Calculations on a neutral Si vacancy (4-fold site) in SrCuSi3 [I4mm] (25-atom cell, from the pure elements) with DFT-HSE06 (remark: doubtful: it includes the strain energy of another functional's geometry) yield a formation energy of 0.7 eV. With SOGGA, we obtain for the tetragonal intermetallic CaCuSn(100) surface [P4/nmm] (8.9 Å thin film) a density of states within about 0.2 eV of the Fermi level of 0.669 states/eV per atom. With DFT-r2SCAN, we obtain for Cu substituting for Zn in FeZnO3 [R-3] (1 in 8) (remark: doubtful: the cells may be in different spin or electronic states, so their differences needn't come from the stated change) a lattice constant a of 5.006 Å, a lattice constant c of 13.68 Å and a change in volume per atom of -0.452 %. With DSH, we obtain for Hf substituting for Sc in Y3ScO6 [Cmc21] (1 in 4) a calculated widest gap near the Fermi level of 5.294 eV, a calculated gap between filled and empty levels of 1.266 eV, a net spin moment of the cell of 1 μB and a largest spin moment on one atom of 0.156 μB. Calculations on the (111) surface of TmAl3 [Pm-3m] (7.2 Å film) with DFT-PBEsol yield a work function of 3.7 eV. Calculations on Te substituting for Br in HfCl2Br2 [P2/c] (1 in 12) with r²SCAN+D3(BJ) yield a substitution energy of 2.8 eV. With PET-OMat-S (machine-learned potential), we obtain for tetragonal Cu₂AlFeS₄ (copper aluminum iron sulfide) [I4̄] a transverse speed of sound in a polycrystal of 2.686 km/s and an elastic Debye temperature of 338.9 K. With r²SCAN+rVV10+SOC, we obtain for the neutral Ag vacancy (next to 9 Ag and 3 Al) in trigonal intermetallic Ag₂Cu₅Al₅ [P3m1] (relative to the pure elements, supercell of 48 atoms) (remark: doubtful: it includes the strain energy of another functional's geometry) a formation energy of 0.4 eV.